DFT results

tantalum (0001) (space group P6₃/mmc), film thickness 9.3 Å / r²SCAN / work function φ: 3.28 eV [observed: Ta (bcc, Im-3m): work function = 4.19 eV]